- Mg$_2$InSbO$_6$ (#146), substitutional Bi on the Sb site, Bi doping level: 25%: HSE unit-cell parameter a 5.260 Å, c-axis lattice parameter 14.14 Å, doped-site bond distance d$_{avg}$, averaged over the 6 nearest neighbours 2.086 Å, change in cell volume per atom 1.172 %
- Na$_5$Co$_2$S$_4$Br (#44), substitutional Te on the S site, 1 out of 12: GGA-PBEsol theoretical largest eigenvalue gap in the neighborhood of the Fermi level 0.346 eV, theoretical highest occupied to lowest unoccupied eigenvalue gap 0.346 eV
- TaNi$_4$P$_2$(001) (#136), 3.5-Å-thick slab: GGA-PBEsol density of electronic states g(E) within roughly 0.2 eV on either side of the Fermi level 0.839 states/eV per atom
- Ga$_4$BAs$_4$Sb(11$\bar{2}$0) (#160), 3.9-Å-thick slab: r2SCAN+SOC (remark: doubtful: it includes the strain energy of another functional's geometry) surface formation energy 0.38 J m-2